## C10H10Br6N2O2U [P-1]
r2SCAN+rVV10 results
theoretical E_g: 2.35 eV

## BaNi2SbAs [P4/nmm]
r2SCAN meta-GGA results
ρλ product along the least favorable axis: 60.1 ×10⁻¹⁶ Ω m²